DFT results

1. hexagonal Mg2RbCsF6 [P-6m2, hexagonal]: GGA-PBE computed smallest direct gap 6.378 eV